Calculated properties

compound & symmetry & case & method & remark & result & measured \\
\hline
trigonal W2SnS6 & P3m1 & arsenic on the sulfur site (site 3 of 6), 1 in 24 & PBE+D3(BJ) & - & lattice constant a 3.304 Å; lattice constant c 17.76 Å; mean distance from the doped site to its 3 nearest neighbours 2.574 Å; change in volume per atom -0.675 % & - \\
CaSb2 & Cmcm & - & PBEsol & - & volume 27.1 Å³ per atom & - \\
beta-Ge3N4 & P63/m & (0001) surface plane, 6.2 Å film & r2SCAN & - & ionization potential 6.44 eV & - \\
monoclinic ZrSnSe4 & P2/m & niobium on the tin site, 1 in 4 & PBE+D3(BJ) & - & lattice constant a 5.954 Å; lattice constant b 3.793 Å; lattice constant c 6.561 Å; mean distance from the doped site to its 6 nearest neighbours 2.603 Å; change in volume per atom -1.825 % & - \\
hexagonal Zr4AlPb & P-6m2 & (11-20) surface plane, 10.0 Å film & PBEsol & - & calculated band gap 0.00 eV & - \\
β-PbO & Pbcm & - & LDA & - & calculated band gap 1.83 eV & band gap 2.8 eV (massicot (β), approximate value) \\
WMo2S6 & Cm & sheet, 1 layer & PBE+D3(BJ) & - & energy of formation -0.90 eV per atom & - \\
CsRbAgSbCl6 & F-43m & Zn substituting for Sb, 1 in 4 & PBEsol & doubtful & substitution energy -0.50 eV & - \\
Ga6AsP2Sb3 & P31m & - & MACE-MPA-0 (machine-learned potential) & - & shear modulus (Hill average) 30.32 GPa; Young's modulus (Hill average) 77.48 GPa; highest zone-centre vibration of the computed cell 330.1 cm⁻¹; energy of mixing from Ga2AsSb and Ga2PSb in the P3m1 structure -6.017 meV/atom & - \\
tetragonal GaAlN2 & P4/mmm & (110) surface plane, 6.2 Å film & PBEsol & - & mean distance to the nearest neighbour 2.041 Å; distance between the film's outermost nuclei 4.277 Å; shortest distance between two atoms 1.978 Å & - \\
rhombohedral Ga2Al2As3Sb & R3m & - & PBEsol & - & lattice constant a 4.091 Å; lattice constant c 40.15 Å; density 4.621 g/cm³; mean distance to the nearest neighbour 2.476 Å; shortest distance between two atoms 2.441 Å & - \\
BaSi6N8 & Imm2 & S substituting for N (site 3 of 3), 1 in 16 & PBE & - & lattice constant a 8.058 Å; lattice constant b 9.542 Å; lattice constant c 4.937 Å; mean distance from the doped site to its 2 nearest neighbours 2.127 Å; change in volume per atom 2.638 % & - \\